Calculated properties

When H2* → 2 H* on Al-terminated Al3Ta(110) with 15.8 Ta atoms per nm² preadsorbed (1.4 nm² cell) is calculated with harmonic transition-state theory on RPBE//rev-vdW-DF2, the base-10 logarithm of the per-site reverse rate constant in s⁻¹ at 300 °C and unit coverages is -3.3 and the reactive sticking coefficient at 300 °C (log10) is -0.5. We ran optB88-vdW//rev-vdW-DF2 on adsorbed Cl on Cl-precovered (5.1 nm⁻²) Si-terminated PtSi(011) (cell axes ordered b < a < c) (1.58 nm² cell) (remark: the same calculation in rev-vdW-DF2 missed its lab check on clean surfaces; the surface itself rearranges; the layer rearranges into a higher form than its reference, and a lower one may exist) and found that its chemisorption or physisorption energy (negative if bound) is -2.47 eV and its E_ads − E_ads(clean surface), positive if weaker is 1.32 eV. We ran r2SCAN+rVV10 on the reaction NMe2* → MeN=CH2* + H* (ligand's decomposition on a metal; following HNMe2 → NMe2* + H) on clean Ta(110) (1.23 nm² cell) (remark: the saddle may be that of another motion; the starting surface has a lower form) and found that its TS bond length of the C–H bond that is cleaved is 1.15 Å and its lower bound on ν‡ (imaginary mode, absolute value) is 56 cm^-1. We ran HSE06-D3(BJ)//r2SCAN+rVV10 with a ωB97M-V cluster correction on the etch step (*Ge)(*GeH)GeF2 + HF(g) + H2O(g) → (*GeH)GeF3 + *GeH + H2O(g) (HF breaking the Ge-Ge back bond, with H2O as the proton's relay; once the site has reacted with 1 HF) on slab of Ge(110) whose top-layer atoms are each capped with one H (1.36 nm² cell) (remark: r2SCAN+rVV10 missed its lab check on barriers; a higher saddle may lie on the way; other bonds change too) and found that its E_act (adsorbed reactants → TS) is 4.24 eV, its ΔE‡ measured from the separated reactants is 3.40 eV and its backward barrier from the surface-bound products is 2.96 eV. When a bilayer of GaSe-type GaInSe2 (Se-In-Ga-Se from the bottom) on SnSe2 sliding from AbC AccA to AbC BaaB stacking (sites lettered from the bottom, anions in capitals, strained to a common lattice) is calculated with DFT-LDA (remark: not checked against measurements), the lattice parameter a is 3.797 Å, the change in the electrostatic potential offset (upper vacuum plateau minus lower) is -89.8 mV, the switchable P_2D (half the absolute change in vertical dipole per area) is 0.397 pC/m, the per-cell sliding energy barrier out of AbC AccA stacking is 26.68 meV per unit cell, the sliding barrier per area out of AbC AccA stacking is 2.137 meV/Å² and the ΔEs per unit cell, starting from AbC BaaB stacking is 10.40 meV per unit cell. When a tin-for-hafnium substitution paired with a native oxygen interstitial in baddeleyite-type hafnium oxide (charge -1, spin 1/2, about C1 symmetry, nucleus: O with 3 Hf at 2.04 to 2.10 Å, 4.45 Å from the atom with the most spin) is calculated with HSE06 hybrid DFT (remark: this charge is never the stable one), the site-projected net spin of p character (PAW sphere) is 0.014 electrons. We ran rev-vdW-DF2 on r2SCAN+rVV10 geometries on one triplet O2 molecule in glassy HfAl2O5 (at one cell's bottleneck, in a ring of 6 Al, 1 Hf and 7 O atoms, centred 1.85 Å from the nearest atom of the undisturbed glass, closest contact O to O 2.13 Å) (remark: not checked against measurements; a learned potential made the glass; bonds of the glass change; the search can miss sites where the gas takes an electron or reacts; for the intact gas, which may also react with the glass; the gas is partly an ion, which semilocal DFT favours; some of the gas's spin passes to the glass; one of the path's saddles is unconfirmed, so the barrier may be too low; a lower path may be missing) and found that its permeation energy barrier ΔE_perm (top of the easiest pathway through the glass, with the free gas as zero) is 4.53 eV and its Ea for diffusion (highest transition state on the easiest route through the glass vs. the most stable site) is 2.89 eV. We ran r2SCAN meta-GGA on a silver-for-zinc substitution paired with a sodium-for-zinc substitution in zinc-blende ZnS (space group F-43m) (in its lowest form at each charge) (remark: the pair may not be bound; not checked against measurements) and found that its lowest eigenvalue of the elastic dipole tensor in charge state -2, with the Fermi level at the VBM (positive for lattice expansion) is 8.1 eV, its elastic dipole P_mid (intermediate eigenvalue, positive for outward expansion of the crystal), charge -2, EF = VBM is 10.1 eV and its maximum principal elastic dipole, charge -2, EF − E_VBM = 0 (positive for expansion) is 10.2 eV. We ran r2SCAN meta-GGA on antisite carbon on the silicon sublattice paired with a scandium-for-silicon substitution in 4H-silicon carbide (4H polytype, charge -1, C1 symmetry, atom: the defect's C, with 4 C as neighbours) and found that its largest wavenumber from the one-atom partial Hessian (rest of the lattice frozen) is 747 cm^-1, its middle principal Einstein frequency of the atom with the rest of the lattice held fixed is 672 cm^-1 and its lowest vibrational wavenumber from the single-atom partial Hessian (all other atoms frozen) is 664 cm^-1. We ran B3LYP-D4/C-PCM on the third transition state in the aqueous cleavage of the Si-N bond of Si(OH)3-NHSi(OH)3 (a cluster model of silicon nitride) by F⁻ with NH4⁺ (3 further explicit waters, etchant at 1 mol/L, its parts already together, associative path; at this point: Si-N breaks) and found that its Si–N(leaving group) distance is 2.371 Å and its magnitude of the imaginary wavenumber is 154 cm^-1. When the aqueous cleavage of the Sn-O bond of Sn(CH3)2(OH)-OSn(OH)2CH3 (a cluster model of a tin-oxo resist) by HF with H3O⁺ (3 further explicit waters, etchant at 1 mol/L, its parts already together, a path on which the metal first binds the new group) is calculated with ωB97M-V/SMD//B3LYP-D4 (remark: this method missed its lab check; the change with temperature is unreliable; a lower path may exist; the metal has fewer neighbors than in many solids, so may react far more easily than its film; the metal may hold too few waters; ωB97M-V's barriers on metals are below measured ones; forms with a further bridge, which can be much lower, were left out), the free energy of activation ΔG_act (80 °C, max. rise from reactants or any prior minimum) is 30.1 kJ/mol and the lg(k/s⁻¹) per bond from Eyring theory at 80 °C and c(preassociated etchant) = 1 mol/L is 8.4. When a C dangling bond (three Si back bonds) near the interface of SiO2 with the polar faces of 4H-SiC (0.8 Å into the 4H-SiC from interface 2, the C face, (000-1), of 4H-SiC against SiO2, total charge 0, reaction: C-H + NH3 → C-NH2 + H2) is calculated with RPBE + transition-state theory with a kT/h prefactor (remark: one path at one site in one model; not checked against measurements), the log10(k_forward [s⁻¹]), ZPE included, at 125 °C is -45.0, the log10(k_forward [s⁻¹]), ZPE included, at 400 °C is -21.1, the zero-point-corrected log10 of the reverse reaction rate in s⁻¹ at 125 °C is -28.0 and the zero-point-corrected log10 of the reverse reaction rate in s⁻¹ at 400 °C is -11.0.